Simulation summary

ZrHf₂CN₂ in Imm2 was studied in PBE, where its V/N equals 12 A^3/atom. Within revPBE, Ga2Al3P2As3 in Imm2 is found to have a computed band gap E_g of 1.4 eV.